[HSE06] CH4CsN3 (space group Pnma), C 1s core level: binding energy relative to the valence band maximum = 285.41 eV
[r²SCAN+U] MgTi2O4 (space group Imma) (remark: without LO-TO splitting): highest-frequency Γ mode without LO–TO splitting = 685 cm^-1